Computed values

Q: What does DFT-r2SCAN give for HfAgZn in P-6m2?
A: The lightness (L*) is 83, the CIELAB a* is 0.00, the b* coordinate in CIELAB colour space is 5 and the chroma C* is 6.

Q: What does DFT-r2SCAN give for Y4NiAg in F-43m?
A: The lightness (L*) is 80, the CIELAB a* is -1, the b* coordinate in CIELAB colour space is -3 and the chroma C* is 3.

Task: estimate the DFT-r2SCAN result for BaPdIn3 in Cmcm.
Answer: lightness (L*) 79, CIELAB a* 5, b* coordinate in CIELAB colour space 10 and chroma C* 12

Task: estimate the DFT-r2SCAN result for BaPtIn2Sn in I4mm.
Answer: lightness (L*) 80, CIELAB a* -1, b* coordinate in CIELAB colour space 5 and chroma C* 5

Q: What does DFT-r2SCAN give for Ni2PtSi in I4/mcm?
A: The lightness (L*) is 82, the CIELAB a* is -1, the b* coordinate in CIELAB colour space is 6 and the chroma C* is 6.

Q: What does DFT-r2SCAN give for TiPd6Ag in P4/mmm?
A: The lightness (L*) is 86, the CIELAB a* is -1, the b* coordinate in CIELAB colour space is 3 and the chroma C* is 3.

Task: estimate the DFT-r2SCAN result for La3Ir8Sn in R3m.
Answer: lightness (L*) 83, CIELAB a* 1, b* coordinate in CIELAB colour space 7 and chroma C* 7

Q: What does r2SCAN+rVV10 give for Sn4SbAsTe2 in P2/m?
A: The lightness (L*) is 88, the CIELAB a* is 2, the b* coordinate in CIELAB colour space is -4 and the chroma C* is 5.

Task: estimate the r2SCAN+rVV10 result for AgSb2Te3 in Immm.
Answer: lightness (L*) 91, CIELAB a* -1, b* coordinate in CIELAB colour space 1 and chroma C* 1

Task: estimate the DFT-r2SCAN result for Pt2CuB in Cmcm.
Answer: lightness (L*) 80, CIELAB a* -2, b* coordinate in CIELAB colour space 2 and chroma C* 3

Q: What does DFT-r2SCAN give for ScCo4Zn8 in I4/mmm?
A: The lightness (L*) is 77, the CIELAB a* is 4, the b* coordinate in CIELAB colour space is 0.00 and the chroma C* is 4.

Task: estimate the DFT-r2SCAN result for CaYSi4 in I-4m2.
Answer: lightness (L*) 78, CIELAB a* 1, b* coordinate in CIELAB colour space 5 and chroma C* 5

Task: estimate the DFT-r2SCAN result for Cu2Au3Ga in Cmmm.
Answer: lightness (L*) 84, CIELAB a* 9, b* coordinate in CIELAB colour space 11 and chroma C* 14

Q: What does DFT-r2SCAN give for Ca2Cu3Si in R-3m?
A: The lightness (L*) is 87, the CIELAB a* is -2, the b* coordinate in CIELAB colour space is 13 and the chroma C* is 13.

Q: What does DFT-r2SCAN give for Pt5AlSn in P4/mmm?
A: The lightness (L*) is 83, the CIELAB a* is 3, the b* coordinate in CIELAB colour space is -5 and the chroma C* is 5.

Q: What does DFT-r2SCAN give for Y5Mg2Ni2 in Cmce?
A: The lightness (L*) is 80, the CIELAB a* is -1, the b* coordinate in CIELAB colour space is 4 and the chroma C* is 5.

Task: estimate the DFT-r2SCAN result for La3Ag3Ga8 in Immm.
Answer: lightness (L*) 82, CIELAB a* -1, b* coordinate in CIELAB colour space -2 and chroma C* 2

Q: What does DFT-r2SCAN give for La3Sn4 in Cmcm?
A: The lightness (L*) is 77, the CIELAB a* is 0.00, the b* coordinate in CIELAB colour space is 3 and the chroma C* is 3.

Q: What does DFT-r2SCAN give for Ta3Nb in Fm-3m?
A: The lightness (L*) is 70, the CIELAB a* is 7, the b* coordinate in CIELAB colour space is -5 and the chroma C* is 9.

Task: estimate the r2SCAN+rVV10 result for BaLaI4 in C2/c.
Answer: lightness (L*) 42, CIELAB a* 3, b* coordinate in CIELAB colour space 0.00 and chroma C* 3

Q: What does DFT-r2SCAN give for Ba2Pt6SnSi in C2/m?
A: The lightness (L*) is 78, the CIELAB a* is 0.00, the b* coordinate in CIELAB colour space is 1 and the chroma C* is 1.

Q: What does DFT-r2SCAN give for ScMgRh4 in F-43m?
A: The lightness (L*) is 87, the CIELAB a* is -1, the b* coordinate in CIELAB colour space is 4 and the chroma C* is 4.

Q: What does DFT-r2SCAN give for Ca4Pd in Ibam?
A: The lightness (L*) is 88, the CIELAB a* is -1, the b* coordinate in CIELAB colour space is 15 and the chroma C* is 15.

Task: estimate the DFT-r2SCAN result for ZrCu2P2 in P-3m1.
Answer: lightness (L*) 73, CIELAB a* -1, b* coordinate in CIELAB colour space -3 and chroma C* 3